Co4 Ge1 Pd4 Si3 in I4mm, #107
functional: DFT (r2SCAN)
formation energy: -0.4 eV/atom

Ta3Ni4 in I4/mmm
functional: PET-OMat-S (machine-learned potential)
formation energy: -0.3 eV/atom

V2MoAl in P42/mmc
functional: PET-OMat-S (machine-learned potential)
formation energy: -0.2 eV/atom

Al2 Ni1 Ru4 Ta1 in R$\bar{3}$m, #166
functional: RPA@r²SCAN
formation energy: -0.5 eV/atom